BaPtSb₂ in P2/m, #10 by r2SCAN+rVV10 -> NN Pt–Sb separation 2.68 Å, NN Ba–Pt separation 3.17 Å